r2SCAN+rVV10 gives KBiHgSe3 (P21/m, No. 11) a quadrupole coupling size (Bi) of 173 MHz and a highest NQR line (Bi) of 28.8 MHz.
r2SCAN+rVV10 predicts that CuAu2F8 (P-1, No. 2) has an energy above hull of 15 meV/atom, a cohesive energy of 3.08 eV/atom, a density of 6.97 g/cm³ and a formation energy with spin-orbit coupling of -1.387 eV/atom.
r2SCAN predicts that ScMgRh4Al2 (P4/mmm, No. 123) has a field gradient Vzz (Sc) of -0.17 ×10²¹ V/m², a field gradient's asymmetry (Sc) of 0.00, a quadrupole coupling size (Sc) of 0.880 MHz, a highest NQR line (Sc) of 0.189 MHz, a field gradient Vzz (Mg) of 0.08 ×10²¹ V/m² and a field gradient's asymmetry (Mg) of 0.00.
r2SCAN gives Sc2CoZn (Fm-3m) a nearest neighbours (Sc–Co) of 2.81 Å and a nearest neighbours (Sc–Zn) of 2.81 Å.
r2SCAN gives Ti2TaPd8 (C2/m, No. 12) a resistivity times mean free path along worst axis of 31.1 ×10⁻¹⁶ Ω m².
r2SCAN predicts that Zr3Fe2Zn3 (P-62m) has a site moments (Zr) of -0.24 μB and a site moments (Fe) of 2.23 μB.
HSE06 predicts that MnCrNbTe4 (Cm, No. 8) has a calculated least direct gap of 0.12 eV.
r2SCAN shifted to the HSE06 gap predicts that Sr2Zn(BO3)2 (C2/m, No. 12) has an onset of direct absorption at 1 per μm of 6.66 eV, a calculated onset above band gap of 0.82 eV, an onset of direct absorption at 10 per μm of 7.60 eV, a direct absorption at 589 nm of 0.00 per μm and an efficiency of an ideal solar cell 0.5 μm thick by direct absorption of 0.0 %.
r2SCAN gives Y4Ni3Ir (Pmm2, No. 25) a resistivity times mean free path along worst axis of 33.8 ×10⁻¹⁶ Ω m².
r2SCAN+U gives Ba3YFe2O9 (P3m1, No. 156) a magnetisation of 0.22 T.
r2SCAN gives Cm5PS4 (R-3m, No. 166) a sizes of spin moments (with spin-orbit coupling, Cm) of 6.52 μB.
r2SCAN predicts that Li3TbHo2Se6 (C2/m, No. 12) has a hole mass (normal to the ab plane) of 0.35 m_e, a hole mass (along a) of 1.8 m_e and a hole mass (along b) of 1.8 m_e.
r2SCAN gives Na3AgNp3S8 (R-3m, No. 166) an energy above hull of 69 meV/atom, a cohesive energy of 4.41 eV/atom, a density of 5.30 g/cm³ and a formation energy with spin-orbit coupling of -1.550 eV/atom.
r2SCAN+rVV10 predicts that Mg2InSb2 (P-3m1) has an electrons per atom (filled shells, In 5s) of 1.5, a band centre from the Fermi level (filled shells, In 5s) of -4.27 eV, an electrons per atom (filled shells, In 5p) of 1.6, an electrons per atom (filled shells, Sb 5s) of 1.7, a band centre from the Fermi level (filled shells, Sb 5s) of -9.24 eV and an electrons per atom (filled shells, Sb 5p) of 4.3.
r2SCAN gives Ta4CoRh5 (P-1, No. 2) a plasma frequency of 2.41 eV, a rms Fermi velocity of 2.09 ×10⁵ m/s, a resistivity times mean free path of 20.0 ×10⁻¹⁶ Ω m², a lowest plasma frequency of 2.13 eV, a highest plasma frequency of 2.68 eV and a resistivity times mean free path along best axis of 17.1 ×10⁻¹⁶ Ω m².
r2SCAN gives Hf2TiPt9 (P4/mmm, No. 123) a volume of 15.8 Å³/atom.
r2SCAN+rVV10 gives zinc aluminum telluride (I-4, No. 82) a bulk over shear modulus of 1.65, a longitudinal sound speed of 3.70 km/s, a transverse sound speed of 2.15 km/s, a mean sound speed of 2.38 km/s, a Debye temperature of 227 K and a minimum lattice thermal conductivity of 0.46 W/(m K).
r2SCAN+rVV10 gives C14H10Br3N5O4 (P-1) a formation energy of -0.24 eV/atom.
r2SCAN+rVV10 gives La3MgN (Cmmm, No. 65) an electrons per atom (filled shells, La 5d) of 2.1, a band centre from the Fermi level (filled shells, La 5d) of -1.30 eV, an electrons per atom (filled shells, La 4f) of 0.1, a band centre from the Fermi level (filled shells, La 4f) of -1.68 eV, an electrons per atom (filled shells, N 2p) of 3.9 and a band centre from the Fermi level (filled shells, N 2p) of -3.00 eV.
HSE06 predicts that BeAl2B28 (P1, No. 1) has a calculated band gap of 1.31 eV.
r2SCAN predicts that V3Rh (Cmcm) has a permittivity at 633 nm (ε1) of -9.8 and a permittivity at 633 nm (ε2) of 32.
r2SCAN predicts that Hf2MnCo6 (Fmmm, No. 69) has a site moments (Hf) of -0.31 μB and a site moments (Mn) of 2.91 μB.
r2SCAN gives Y2VRu3 (Cmmm) a mean Bader basin volume (Y) of 13.8 Å³, a mean Bader basin volume (V) of 10.7 Å³ and a mean Bader basin volume (Ru) of 22.1 Å³.
r2SCAN predicts that MnAu5 (P-62m, No. 189) has a field gradient Vzz (Mn) of -0.53 ×10²¹ V/m², a field gradient's asymmetry (Mn) of 0.42, a quadrupole coupling size (Mn) of 4.22 MHz and a highest NQR line (Mn) of 1.23 MHz.
HSE06 predicts that C12H9F3N2Si (P-1, No. 2) has a calculated band gap of 2.40 eV.
r2SCAN gives TaRuRhAl (F-43m) a log moment slope with log volume of 5.77 and a hydrostatic bulk modulus of 236 GPa.
r2SCAN gives TiAgZn2 (P4/mmm) a states at the Fermi level per eV per atom of its element (Ti 3d) of 0.82, a states at the Fermi level per eV per atom of its element (Ag 4d) of 0.034 and a states at the Fermi level per eV per atom of its element (Zn 3d) of 0.010.
r2SCAN gives the 99Ru Mössbauer spectrum of TiVRu2 (P4/mmm, No. 123) an isomer shift against Ru metal (Ru) of 0.05 mm/s, a quadrupole coupling (Ru) of 0.16 mm/s, a field gradient Vzz (Ru) of 2.01 ×10²¹ V/m² and a field gradient's asymmetry (Ru) of 0.14.
r2SCAN predicts that double perovskite K2NaGaF6 has an electrons per atom (filled shells, K 3p) of 6.0, a band centre from the valence band top (filled shells, K 3p) of -9.39 eV, an electrons per atom (filled shells, Ga 4s) of 0.4, a band centre from the valence band top (filled shells, Ga 4s) of -4.42 eV, an electrons per atom (filled shells, Ga 4p) of 0.6 and a band centre from the valence band top (filled shells, Ga 4p) of -2.53 eV.
r2SCAN shifted to the HSE06 gap gives KAg4F7 (Cm, No. 8) a refractive index at 589 nm (at 39° from c) of 1.92, a refractive index at 589 nm (at 29° from a) of 3.34 and a refractive index at 589 nm (along b) of 3.89.
r2SCAN predicts that VCrC2 (R-3m, No. 166) has an interband ε2 (3 eV) of 16 and an interband ε2 (5 eV) of 12.
r2SCAN predicts that Ti3Ir2Ge3 (P-62m) has a unscreened plasma energy of free electrons of 3.46 eV, a least unscreened plasma energy over polarisations of 2.35 eV, a lowest plasmon of 19.85 eV, a sunlight absorbed by an opaque piece of 46 %, a daylight through a 10 nm film of 15 % and a width of hyperbolic range of 0.01 eV.